{"formula": "Fe2Co4Pd3Pt3", "sg": "Cm", "xc": "EAM (force field)", "shear modulus (Hill average) [GPa]": 61.62, "Young's modulus (Hill average) [GPa]": 168.0, "highest zone-centre vibration of the computed cell [cm⁻¹]": 276.3, "Poisson's ratio (Hill average)": 0.363, "longitudinal speed of sound in a polycrystal [km/s]": 4.650, "transverse speed of sound in a polycrystal [km/s]": 2.156}
{"formula": "Y3Ag2PdSi2Ge", "sg": "Amm2", "xc": "PET-OMat-S (machine-learned potential)", "shear modulus (Hill average) [GPa]": 46.31, "Young's modulus (Hill average) [GPa]": 118.3, "highest zone-centre vibration of the computed cell [cm⁻¹]": 275.9, "energy of mixing from Y3Ag3Si2Ge and Y3Pd3Si2Ge in the P-62m structure [meV/atom]": 2.334, "Poisson's ratio (Hill average)": 0.278, "longitudinal speed of sound in a polycrystal [km/s]": 4.768}
{"formula": "Zr2Co3Si4", "sg": "Cmce", "xc": "PET-OMat-S (machine-learned potential)", "remark": "doubtful: the cell is unstable against strain in DFT", "shear modulus (Hill average) [GPa]": 93.75, "Young's modulus (Hill average) [GPa]": 239.5, "Poisson's ratio (Hill average)": 0.277, "longitudinal speed of sound in a polycrystal [km/s]": 6.875, "transverse speed of sound in a polycrystal [km/s]": 3.817, "elastic Debye temperature [K]": 531.3}
{"formula": "As2O3", "sg": "C2", "measured": "As2O3 (amorphous): shear modulus 4.5 GPa, Young's modulus 11.9 GPa, Poisson's ratio 0.32", "xc": "rev-vdW-DF2", "shear modulus (Hill average) [GPa]": 5.83, "Young's modulus (Hill average) [GPa]": 15.58, "Poisson's ratio (Hill average)": 0.336}
{"formula": "KNaPH", "sg": "P3m1", "xc": "MACE-MPA-0 (machine-learned potential)", "shear modulus (Hill average) [GPa]": 9.15, "Young's modulus (Hill average) [GPa]": 23.83, "elastic constant C11 [GPa]": 49.21, "elastic constant C12 [GPa]": 24.81, "elastic constant C13 [GPa]": 6.85, "elastic constant C33 [GPa]": 24.31}
{"formula": "Hf2Ti2Mn3Ir", "sg": "Pmmm", "xc": "SevenNet-0 (machine-learned potential)", "shear modulus (Hill average) [GPa]": 48.32, "Young's modulus (Hill average) [GPa]": 133.4, "highest zone-centre vibration of the computed cell [cm⁻¹]": 276.4, "energy of mixing from Hf4Mn3Ir and Ti4Mn3Ir in the Pmmm structure [meV/atom]": 21.36, "Poisson's ratio (Hill average)": 0.381, "longitudinal speed of sound in a polycrystal [km/s]": 4.740}
{"formula": "Cs2WOCl5", "sg": "I4mm", "xc": "PET-MAD-S 1.6 (machine-learned potential)", "shear modulus (Hill average) [GPa]": 6.44, "Young's modulus (Hill average) [GPa]": 16.15, "elastic constant C11 [GPa]": 21.02, "elastic constant C12 [GPa]": 3.73, "elastic constant C13 [GPa]": 7.81, "elastic constant C33 [GPa]": 17.56}
{"formula": "Hf4Ti2Al3C3", "sg": "C2/c", "xc": "PET-OMAD-S (machine-learned potential)", "shear modulus (Hill average) [GPa]": 88.57, "Young's modulus (Hill average) [GPa]": 215.6, "Poisson's ratio (Hill average)": 0.217}
{"formula": "FePd2S2", "sg": "Ibam", "xc": "PET-OMat-S (machine-learned potential)", "shear modulus (Hill average) [GPa]": 34.40, "Young's modulus (Hill average) [GPa]": 93.79, "highest zone-centre vibration of the computed cell [cm⁻¹]": 406.7, "Poisson's ratio (Hill average)": 0.363, "longitudinal speed of sound in a polycrystal [km/s]": 4.591, "transverse speed of sound in a polycrystal [km/s]": 2.127}
{"formula": "SrSnZnSb2", "sg": "Cmc21", "xc": "MACE-MPA-0 (machine-learned potential)", "shear modulus (Hill average) [GPa]": 17.02, "Young's modulus (Hill average) [GPa]": 44.25, "highest zone-centre vibration of the computed cell [cm⁻¹]": 138.0, "Poisson's ratio (Hill average)": 0.300, "longitudinal speed of sound in a polycrystal [km/s]": 3.227, "transverse speed of sound in a polycrystal [km/s]": 1.725}
{"formula": "In4Al2P3As3", "sg": "R3", "xc": "PET-OMAD-S (machine-learned potential)", "shear modulus (Hill average) [GPa]": 29.30, "Young's modulus (Hill average) [GPa]": 76.22, "elastic constant C11 [GPa]": 104.6, "elastic constant C12 [GPa]": 48.10, "elastic constant C13 [GPa]": 35.84, "elastic constant C33 [GPa]": 124.7}
{"formula": "Ga3Al3P2As4", "sg": "Pmm2", "xc": "PBEsol", "shear modulus (Hill average) [GPa]": 43.82, "Young's modulus (Hill average) [GPa]": 110.2, "Poisson's ratio (Hill average)": 0.257, "Vickers hardness (empirical estimate) [GPa]": 6.616}